Computed values

r2SCAN run on monoclinic (P21/c) ZrO2 with Si on 18.8% of the cation sites, stress-free, one quasi-random Zr26Si6O64 cell (remark: not checked against measurements; the monoclinic phase is strongly distorted; a more distorted form of the stress-free monoclinic phase is lower) finished: calculated band gap (counting any defect levels) = 3.79 eV
HSE06 run on P42/nmc-phase ZrO2 with 6.25% Si cation substitution and uncompensated vacancies on 3.12% of the O sites, stress-free, one quasi-random Zr30Si2O62 cell (remark: not checked against measurements) finished: calculated band gap (counting any defect levels) = 2.00 eV
HSE06 on r2SCAN+rVV10 geometries run on polar orthorhombic (space group No. 29) ZrO2 co-substituted with Gd (6.25% of cation sites) and Sc (6.25% of cation sites) plus compensating O-site vacancies (3.12% of O sites), stress-free, one quasi-random Zr28Gd2Sc2O62 cell, uniform polarization reversal with the polar and spacer layers swapping roles (remark: a more distorted form of the stress-free polar phase is lower; 4f levels left out) finished: calculated band gap (at the transition state) = 5.30 eV
LDA run on wurtzite-type Al0.75Sc0.25N with gallium substituted on 16.7% of the cation sites, (0001) film at 0% biaxial strain, one quasi-random Al28Sc12Ga8N48 cell (remark: the same calculation in HSE06 missed its lab check) finished: calculated band gap (counting any defect levels) = 3.43 eV
r2SCAN+rVV10 run on (31-40)-plane 180° domain wall of wz-CdS, an IDB* with a kink every 3½ cells, whose step moves those kinks, at +3% biaxial strain across the polar axis (remark: not checked against measurements; small changes of the gap are unreliable) finished: calculated band gap (of a single domain, on the supercell's k-mesh) = 1.51 eV, calculated band gap (with the walls, on the supercell's k-mesh) = 1.51 eV, valence band edge relative to a single domain's = 0.01 eV, conduction band edge relative to a single domain's = 0.01 eV
LDA run on an antiparallel bilayer of WS2 on MoS2 in AbA CbC stacking, sites lettered from the bottom, anions in capitals, strained to a common lattice (remark: not checked against measurements) finished: calculated band gap = 1.32 eV
r2SCAN+rVV10 run on 180° domain wall on (010) in polar orthorhombic (Pca21) ZrO2, with the tetragonal pattern reversed and the polar layers in register, which is locally Pbca, at -1% biaxial strain across the polar axis (remark: not checked against measurements) finished: calculated band gap (of a single domain, on the supercell's k-mesh) = 4.40 eV, calculated band gap (with the walls, on the supercell's k-mesh) = 4.36 eV, valence band edge relative to a single domain's = -0.01 eV, conduction band edge relative to a single domain's = -0.04 eV
HSE06 on r2SCAN+rVV10 geometries run on polar orthorhombic (Pca21) HfO2 with Mg on 3.12% of the cation sites and compensating vacancies on 1.56% of the O sites, (111) film at +1% biaxial strain, one quasi-random Hf31MgO63 cell, uniform polarization reversal through the tetragonal structure (remark: the tetragonal structure is distorted) finished: calculated band gap (at the transition state) = 5.96 eV
PBEsol run on monoclinic (P21/c) ZrO2 with Y on 6.25% of the cation sites and Nb on 6.25% of the cation sites, clamped to the polar phase's (001) plane at 0% biaxial strain, in its own lowest orientation, one quasi-random Zr28Y2Nb2O64 cell (remark: not checked against measurements) finished: calculated band gap (counting any defect levels) = 3.15 eV
HSE06 on r2SCAN+rVV10 geometries run on rutile-type TiO2 with 1 substitutional Er on the Ti sublattice and 1 interstitial H per 8-formula-unit cell, lowest arrangement found, stress-free, space group P1 (remark: not checked against measurements; 4f levels left out) finished: calculated band gap = 3.77 eV
HSE06 on r2SCAN+rVV10 geometries run on polar orthorhombic (Pca21) Hf0.5Zr0.5O2 with Mo on 12.5% of the cation sites and compensating vacancies on 6.25% of the cation sites, stress-free, one quasi-random Zr14Hf12Mo4O64 cell, uniform polarization reversal with oxygen crossing the cation planes, through Pbcm finished: calculated band gap (at the transition state) = 2.55 eV
HSE06 on r2SCAN+rVV10 geometries run on polar orthorhombic (Pca21) ZrO2 with Al on 12.5% of the cation sites and F on 6.25% of the anion sites, stress-free, one quasi-random Zr28Al4O60F4 cell (remark: not checked against measurements; the polar phase is strongly distorted; a more distorted form of the stress-free polar phase is lower) finished: calculated band gap (counting any defect levels) = 5.69 eV